Calculated properties

[r2SCAN+rVV10] cubic K8SnSb4 (potassium tin antimonide) [No. 227]: mean K Bader volume = 24.9 Å^3, mean Sn Bader volume = 28.1 Å^3, mean Sb Bader volume = 63.6 Å^3
[r2SCAN+rVV10] orthorhombic La5SbSe4 [No. 71]: mean La Bader volume = 23.8 Å^3, mean Sb Bader volume = 41.2 Å^3, mean Se Bader volume = 33.6 Å^3
[r2SCAN+U] Mo2(PO4)3 [P-1]: mean Mo Bader volume = 9.9 Å^3, mean P Bader volume = 2.8 Å^3, mean O Bader volume = 16.1 Å^3
[r2SCAN+rVV10] orthorhombic Cs5Am2S4ICl8 [No. 71]: mean Cs Bader volume = 37.9 Å^3, mean Am Bader volume = 18.2 Å^3, mean S Bader volume = 28.0 Å^3, mean I Bader volume = 60.7 Å^3, mean Cl Bader volume = 33.1 Å^3
[r2SCAN meta-GGA] orthorhombic Nb3O2Cl5 [No. 58]: mean Nb Bader volume = 12.4 Å^3, mean O Bader volume = 13.1 Å^3, mean Cl Bader volume = 26.1 Å^3
[r2SCAN meta-GGA] Sc3IrZn3Ge2 [P-62m]: mean Sc Bader volume = 11.5 Å^3, mean Ir Bader volume = 25.1 Å^3, mean Zn Bader volume = 14.8 Å^3, mean Ge Bader volume = 25.4 Å^3
[r2SCAN+rVV10] CsK2TeF [P4/mmm]: mean Cs Bader volume = 35.4 Å^3, mean K Bader volume = 22.8 Å^3, mean Te Bader volume = 64.2 Å^3, mean F Bader volume = 16.8 Å^3
[r2SCAN meta-GGA] monoclinic ZrCo3As2 (zirconium cobalt arsenide) [No. 12]: mean Zr Bader volume = 13.7 Å^3, mean Co Bader volume = 11.7 Å^3, mean As Bader volume = 16.4 Å^3
[r2SCAN meta-GGA] tetragonal Mg-Au-Al compound MgAu2Al [No. 123]: mean Mg Bader volume = 5.3 Å^3, mean Au Bader volume = 26.4 Å^3, mean Al Bader volume = 8.3 Å^3
[r2SCAN meta-GGA] Y3MgIn2 [Cmmm]: mean Y Bader volume = 19.8 Å^3, mean Mg Bader volume = 21.2 Å^3, mean In Bader volume = 39.8 Å^3
[r2SCAN meta-GGA] rhombohedral Ba-Sr-Au compound BaSr2Au9 [No. 166]: mean Ba Bader volume = 25.0 Å^3, mean Sr Bader volume = 18.6 Å^3, mean Au Bader volume = 23.1 Å^3
[r2SCAN meta-GGA] trigonal PaCoP (protactinium cobalt phosphide) [No. 164]: mean Pa Bader volume = 19.4 Å^3, mean Co Bader volume = 13.1 Å^3, mean P Bader volume = 16.9 Å^3
[r2SCAN+U] monoclinic Fe2P2O7 [No. 14]: mean Fe Bader volume = 10.5 Å^3, mean P Bader volume = 2.7 Å^3, mean O Bader volume = 14.0 Å^3
[r2SCAN meta-GGA] monoclinic HfZrO (hafnium zirconium oxide) [No. 14]: mean Hf Bader volume = 19.0 Å^3, mean Zr Bader volume = 17.4 Å^3, mean O Bader volume = 10.3 Å^3
[r2SCAN+rVV10] monoclinic C8H7ClO3 [No. 4]: mean C Bader volume = 9.6 Å^3, mean H Bader volume = 5.1 Å^3, mean O Bader volume = 16.9 Å^3, mean Cl Bader volume = 29.7 Å^3
[r2SCAN+U] monoclinic Ti3O5 (titanium oxide) [No. 12]: mean Ti Bader volume = 7.7 Å^3, mean O Bader volume = 13.4 Å^3